Task: estimate the result of a mean-field microkinetic model on RPBE//rev-vdW-DF2 (worse than guessing on published processes) for thermal ALD of TiN on N/Ti-terminated TiN(100) from TiCpCl3, then N2H4 (doses: 10 Pa for 2 s then 100 Pa for 10 s, with 5 s purges) (remark: this model missed its lab check; the model lacks some of a nitride's states, so a lack of growth may be false; the model has no sink for the precursor's carbon, so any that stays limits growth; no growth of TiN; that may be false, as this functional puts deposition too far uphill).
Answer: net growth per cycle of nitrogen at a deposition temperature of 400 °C 0.00 atoms/nm² and net growth per cycle of titanium at a deposition temperature of 400 °C 0.00 atoms/nm²